formula & symmetry & system & method & remark & result \\
\hline
La3TaO7 & Cmmm & +1% biaxial strain in the (001) plane, other dimensions held & MACE-MPA-0 (machine-learned potential) & - & strain energy 2.678 meV/atom; average in-plane stress (tensile positive) 2.698 GPa \\
BaSe3 & P-421m & +0.75% biaxial strain in the (001) plane & vdW-DF-cx & without LO-TO splitting & ω$_{max}$(Γ) 224 cm-1 \\
Mg4S2SeTe & Imma & Imma order with 46% unlike pairs & HSE06@PBE & - & calculated E$_g$ 1.5 eV \\
Br2 Ca1 H12 O6 & P321 & -0.5% strain applied along the [0001] axis & vdW-DF-cx & - & harmonic average of the effective mass of holes over crystal directions 1.264 m₀ \\
Au2ClBr & P3m1 & - & PET-OMat-S (machine-learned potential) & - & atomic volume 28 Å^3/atom \\
O8 Si3 Sn1 & P3 & +1.5% isotropic strain within the (0001) plane & PET-OMAD-S (machine-learned potential) & - & atomic volume 18 Å^3/atom \\
La1 O6 Pb2 Ta1 & C2/m & - & SevenNet-l3i5+D3(BJ) (machine-learned potential) & - & bulk modulus K 108 GPa \\
BiTe & P-3m1 & - & HSE & doubtful: the gap is so narrow that the bands may be crossed or inverted & calculated E$_g$ 0.1 eV \\
ε-tantalum nitride & P$\bar{6}$2m & +3% isotropic strain within the (0001) plane & AM05 & doubtful & electronic density of states near the Fermi level (within about 0.2 eV) 0.104 states/eV per atom \\
CaZn2PAs & P2/m & - & LDA & - & electronic density of states near the Fermi level (within about 0.2 eV) 0.257 states/eV per atom \\
Pb2SbTaO6 & Amm2 & - & GGA-PBEsol & - & formation energy per atom -1.7 eV/atom \\
Al1 Mo1 N2 & P4/mmm & cell parameters taken from MoVN$_2$ & r²SCAN+rVV10 & - & calculated E$_g$ 0.0 eV \\
Ga7P4As2Sb & Cm & - & GFN1-xTB (tight binding) & without LO-TO splitting & ω$_{max}$(Γ) 329 cm-1 \\
ZnGeN$_2$ (zinc germanium nitride) & R3m & -0.8% isotropic strain within the (0001) plane & GGA-PBE & - & lowest zone-center optical phonon frequency (negative if imaginary) 126.4 cm-1 \\
Ga4 Si1 Sn3 & I$\bar{4}$2m & - & GGA-PBEsol & doubtful & electronic density of states near the Fermi level (within about 0.2 eV) 0.425 states/eV per atom \\
Si3Ge3N8 & Pm & +1.5% biaxial strain in the (010) plane & MACE-MPA-0+D3(BJ) (machine-learned potential) & - & strain energy 7.343 meV/atom; average in-plane stress (tensile positive) 6.700 GPa \\